- ordered MoSe1.25S0.75 [Cm], two-dimensional crystal, 1 layer: r2SCAN+D3(BJ) energy of cleavage 0.43 J m-2
- ordered InSe0.5S0.5 [P-3m1], two-dimensional crystal, 1 layer: PBE0 (remark: doubtful) VBM depth below vacuum 7.02 eV
- ordered HgS0.2Te0.8 [Imm2]: Stillinger-Weber (force field) lowest Γ-point phonon frequency excluding acoustic modes (imaginary reported as negative) 33.32 cm⁻¹
- SnMoS4 [Pmmn], sheet, 2 layers: PBE+D3(BJ) electron work function 5.89 eV